First-principles data

1. MnNiSn in F-43m: GGA-PBEsol unit cell dimension a 5.788 angstrom, theoretical density 7.960 g/cm^3, average nearest-neighbor distance 2.506 angstrom
2. Ge₃PtSSe₃ in #8: BLYP (remark: doubtful: it includes the strain energy of another functional's geometry) enthalpy of formation -0.1 eV per atom
3. AlN₄Sc₂Y in #99: r2SCAN meta-GGA atomic volume 12 Å³/atom
4. CoPt₇ in #225, on the lattice of Ru7Co: optB86b-vdW DOS within ~0.2 eV of EF 1.307 states/eV per atom, spin polarisation near the Fermi level -22.25 %, largest local magnetic moment (spin contribution) 1.891 μB
5. pyrochlore Bi2Sn2O7 in Fd-3m: M08-SO optical absorption threshold at 10 per micron 7.137 eV, power reflection coefficient at 589 nm 11.32 %, refractive index n (λ = 589 nm) 2.014, optical constant k at λ = 589 nm 0.000, refractive index n (λ = 193 nm) 2.511, optical constant k at λ = 193 nm 0.000
6. Ga₃SiSr₄ in #25: AM05 DOS within ~0.2 eV of EF 0.741 states/eV per atom
7. Ag₂BaGa in #166: vdW-DF-C09 enthalpy of formation -0.3 eV per atom
8. B₂Co₃Dy in #191: PBEsol+DMFT largest paramagnetic-state d-shell local moment at long times 0.126 μB, largest instantaneous d-electron local moment 1.415 μB, quasi-particle mass in units of the bare band mass 1.298